amorphous InGaZnO4 generated with a cooling rate of 270 K/ps, O atom (of a hydroxyl; neighbours Ga at 1.92 Å (which has 5 O), Zn at 2.01 Å (4 O), In at 2.50 Å (5 O); H at 0.971 Å; 0.97 Å from the defect) at interstitial H (charge -1; as a hydroxyl; nearest metals Zn at 2.4 Å, Ga at 2.4 Å, Ga at 2.5 Å, In at 2.7 Å and Zn at 2.7 Å); r2SCAN meta-GGA (remark: not checked against measurements; a learned potential made the glass; the structure isn't a minimum in HSE06; it may ionize in a larger cell; metals trap two of the electrons, and in HSE06 such forms are almost never as stable as charge +1; without the cell's charged background, about 0.2 eV higher per unit of positive charge; with the core hole its sign may differ); initial-state O 1s binding-energy shift (relative to its element's mean in the defect-free film): 0.99 eV; initial-state O 1s binding-energy shift (relative to the same atom without the defect): 1.25 eV